crystal	space group	system	functional	remark	result	experiment
La₂CoGa₁₀ intermetallic	I4/mmm, tetragonal	-	r²SCAN	-	crystallographic density D_x 7.009 g/cm^3; avg. NN distance r_NN 2.597 Å; unit-cell edge length a 4.294 Å; lattice parameter c 26.57 Å; mean distance between the cobalt site and the 8 closest atoms 2.487 Å	-
IrRu₅ intermetallic	Cmmm, orthorhombic	-	PBEsol	-	V/N 13.5 A^3/atom	-
Ag3Au3Sn2	R3m	on the lattice of Ag3Cu3Sn2	TPSS	-	DOS within ~0.2 eV of E_F 0.243 states/eV per atom	-
FeIrPdMn intermetallic	I4̄m2, tetragonal	-	PBEsol	-	DOS within ~0.2 eV of E_F 0.696 states/eV per atom; average band velocity magnitude at E_F 3.233 10⁵ m/s; highest spin magnetic moment among all atomic sites 3.110 μB	-
TiTa2S2Se4	P3m1	-	rev-vdW-DF2	-	ΔE_f -0.97 eV per atom	-
Nb₃Co₂Cu intermetallic	P4/mmm, tetragonal	-	HSE06	without LO-TO splitting	maximum zone-center phonon frequency (no LO-TO splitting) 238 1/cm	-
Ag₂Tl intermetallic	Cmcm, orthorhombic	-	PET-OMAD-S (machine-learned potential)	-	Hill shear modulus 15.23 GPa; isotropic Young's modulus in the Voigt–Reuss–Hill (VRH) scheme 42.56 GPa; ν_H 0.397; speed of sound (longitudinal, polycrystalline) 2.740 km s⁻¹; transverse wave speed c_T in a polycrystalline solid 1.131 km s⁻¹; Debye temperature from elastic constants 141.5 K	-
dipotassium manganese tetrafluoride (K₂MnF₄)	Fmmm, orthorhombic	on the lattice of Rb2MnF4	PBEsol	-	effective mass of electrons 0.54 m_e	-
Ni₂CuAl₅ intermetallic	Imm2, orthorhombic	-	LDA	-	ΔE_f -0.28 eV per atom	-
tungsten mononitride (WN)	P6₃mc, hexagonal	started as wurtzite	PBEsol	-	crystallographic density D_x 14.17 g/cm^3; avg. NN distance r_NN 1.991 Å; unit-cell edge length a 2.889 Å; lattice parameter c 6.416 Å; minimum nearest-neighbour distance for W 1.991 Å	WN (hexagonal, P-6m2): density = 15.94 g/cm³
LaN₂OTa	P4mm, tetragonal	-	SevenNet-l3i5+D3(BJ) (machine-learned potential)	-	Hill shear modulus 80.29 GPa; isotropic Young's modulus in the Voigt–Reuss–Hill (VRH) scheme 208.0 GPa; elastic modulus C11 302.2 GPa; elastic modulus C12 135.3 GPa; elastic modulus C13 85.14 GPa; elastic modulus C33 310.8 GPa	-
indium zinc oxide In₂Zn₂O₅	P3̄m1, trigonal	-	rev-vdW-DF2	doubtful	orientationally averaged effective hole mass (harmonic average) 1.712 m_e	-